Within PBE0-D3(BJ)//ωB97X-D3(BJ), the dissociation of an isolated IrF3 molecule into IrF2 and F⁻ upon capture of a free electron (remark: not checked against measurements) is found to have a 0 K thermochemical threshold energy of -0.14 eV.